Calculated properties

a mean-field microkinetic model on RPBE//rev-vdW-DF2 (worse than guessing on published processes) gives thermal ALD of Ru on Ru(10$\bar{1}$1) using Ru(p-cymene)(CHD) and O$_2$ (doses: 10 Pa for 2 s then 100 Pa for 10 s, with 5 s purges, chd: 1,3-cyclohexadiene, cymene: p-cymene) (remark: this model missed its lab check; the model has no sink for the precursor's carbon, so any that stays limits growth; saturation is unsure, as dense layers rebuild the surface; no growth of Ru, with solid RuO2 favoured; that may be false, as this functional puts deposition too far uphill) a net Ru growth per cycle (100 °C) of 0.00 atoms/nm² and a net Ru growth per cycle (200 °C) of 0.00 atoms/nm².